- reaction Ru(tmm)(CO)3* → Ru(tmm)(CO)2* + CO* on Ru(0001) precovered with 10.1 O per nm², 1.59 nm² cell, tmm: trimethylenemethane: RPBE//rev-vdW-DF2 (remark: the clean surface's value is doubtful) energy of the transition state less that on the clean surface, both relative to the gas 2.23 eV
- MoO2Br2* dissociation to MoO2Br* + Br* on B/Mo(110) with 23.2 B atoms/nm², surface cell area 1.12 nm²: RPBE//rev-vdW-DF2 (remark: it binds differently on the clean surface) energy of the transition state less that on the clean surface, both relative to the gas 3.82 eV
- reaction Rh(acac)(cod)* → Rh(cyclo[CH2CH2CHCHCH2CHCHCH])(acac)* + H* on Rh(111) precovered with 5.7 NH per nm², 1.57 nm² cell, acac: acetylacetonate, cod: 1,5-cyclooctadiene: RPBE//rev-vdW-DF2 (remark: it binds differently on the clean surface) energy of the transition state less that on the clean surface, both relative to the gas 2.67 eV
- reaction Ir(EtCp)(chd)* → Ir(cyclo[C(CHCH3)CHCHCHCH])(chd)* + H* on Ir(211) precovered with 7.7 O per nm², 1.82 nm² cell, chd: 1,3-cyclohexadiene: r²SCAN+rVV10//rev-vdW-DF2 (remark: the same calculation in rev-vdW-DF2 missed its lab check on clean surfaces' barriers; DFT didn't follow the whole path; it binds differently on the clean surface; the clean surface's value is doubtful) energy of the transition state less that on the clean surface, both relative to the gas 3.15 eV
- the reaction Si2H6* → SiH3SiH2* + H* on Si-terminated tetragonal MoSi2(112) precovered with 16.9 Si per nm², 1.24 nm² cell: optB88-vdW//rev-vdW-DF2 (remark: the same calculation in rev-vdW-DF2 missed its lab check on clean surfaces' barriers; the layer has a lower arrangement that the search missed; the surface itself rearranges; counts from the reactant's rearranged layer; it binds differently on the clean surface) energy of the transition state less that on the clean surface, both relative to the gas -0.21 eV
- reaction H2* → 2 H* on Al-terminated θ-CuAl2(001) precovered with 2.7 (Cp) per nm², surface cell area 1.83 nm²: r²SCAN+rVV10//rev-vdW-DF2 (remark: the same calculation in rev-vdW-DF2 missed its lab check on clean surfaces' barriers; the clean surface's cell may differ in width) energy of the transition state less that on the clean surface, both relative to the gas 0.31 eV